{"formula": "hexagonal LiCNS", "sg": "P6_3mc, no. 186", "xc": "PBE", "single-crystal elastic constant C13 [GPa]": 8.72, "single-crystal elastic constant C33 [GPa]": 60.81, "single-crystal elastic constant C44 [GPa]": 3.88, "νH": 0.338, "polycrystalline longitudinal elastic wave velocity vl [km/s]": 4.134, "aggregate shear-wave velocity VS [km/s]": 2.045}
{"formula": "orthorhombic Sn2GeSiO8", "sg": "Pmmm, no. 47", "case": "+2% biaxial strain parallel to (100)", "xc": "r2SCAN", "longest Si–X distance (X = first-shell neighbor) [angstrom]": 1.997, "ε⊥ (normal to the (100) plane) [%]": -1.286}
{"formula": "2H-MoTe2", "sg": "P63/mmc", "case": "+3.6% uniaxial strain along [1-100]", "xc": "vdW-DF-cx", "directionally averaged hole effective mass (harmonic mean) [m0]": 1.145, "strain-induced change in total energy [meV atom⁻¹]": 12.12, "uniaxial stress (+ tensile, − compressive) [GPa]": 4.171}
{"formula": "Al3AsSb2", "sg": "P3m1", "xc": "PBEsol", "formation energy [eV per atom]": -0.18}
{"formula": "Cd3Zn3SeTe5", "sg": "Cm", "xc": "Stillinger-Weber (force field)", "average volume per atom [Å³/atom]": 29.9}
{"formula": "rhombohedral Mg2GeSiO6", "sg": "R3, no. 146", "xc": "r2SCAN", "computed VBM–CBM gap [eV]": 5.59}
{"formula": "Cu2InGaO4", "sg": "P-6m2", "case": "+0.75% uniaxial strain along [0001]", "xc": "PBE", "⟨ε⊥⟩ [%]": -0.281}
{"formula": "GeSe", "case": "sheet", "xc": "HSE06+D3(BJ)", "remark": "doubtful", "ionization potential (IP) [eV]": 6.61}
{"formula": "trigonal Ti3Ta3C4Si2", "sg": "P3m1, no. 156", "xc": "r2SCAN", "formation energy [eV per atom]": -0.84}
{"formula": "rhombohedral Ti5C2N3", "sg": "R-3m, no. 166", "case": "-2% biaxial strain parallel to (0001)", "xc": "LDA", "electronic density of states near the Fermi level (within about 0.2 eV) [states/eV per atom]": 0.303, "strain-induced change in total energy [meV atom⁻¹]": 15.77, "mean biaxial stress (tension positive) [GPa]": -13.99}
{"formula": "GaSb (gallium antimonide)", "case": "+0.75% biaxial strain parallel to (110)", "xc": "PET-OMat-S+D3(BJ) (machine-learned potential)", "strain-induced change in total energy [meV atom⁻¹]": 1.024, "mean biaxial stress (tension positive) [GPa]": 0.764}
{"formula": "trigonal TiSiC2", "sg": "P3m1, no. 156", "case": "+3% biaxial strain parallel to (0001)", "xc": "PBEsol", "εs": 19.8}
{"formula": "monoclinic HfSiC2", "sg": "Cm, no. 8", "xc": "GLLB-SC", "directionally averaged hole effective mass (harmonic mean) [m0]": 1.553}
{"formula": "Dy2Co3Zn3Ge3", "sg": "P-62m", "xc": "PBE", "cell parameter a [angstrom]": 7.123, "cell parameter along the c axis [angstrom]": 4.065}
{"formula": "rhombohedral Sb2Se2Te", "sg": "R-3m, no. 166", "case": "+2% biaxial strain parallel to (0001)", "xc": "PBE+D3(BJ)", "cell parameter a [angstrom]": 4.191, "cell parameter along the c axis [angstrom]": 27.95, "calculated density [g cm⁻³]": 6.200, "average nearest-neighbor distance [angstrom]": 2.899, "minimum first-shell distance around Te [angstrom]": 3.148, "longest Te–X distance (X = first-shell neighbor) [angstrom]": 3.148, "experimental value": "unstrained Sb2Se2Te (tetradymite type, R-3m): a = 4.115 Å"}
{"formula": "Fe", "sg": "I4/mmm", "case": "+4.5% shear strain between [100] and [001]", "xc": "MEAM (force field)", "remark": "doubtful", "strain-induced change in total energy [meV atom⁻¹]": 6.122, "shear stress σs [GPa]": 3.693}